Compound; Space group; System; Theory; Result
MgTi2O4; Fd-3m; -1.6% biaxial strain in the (001) plane; DFT-r2SCAN; volume 11 Å³ per atom
NaAs; P212121; at 1 GPa; DFT (LDA); hole mass (harmonic mean over directions) 0.558 m_e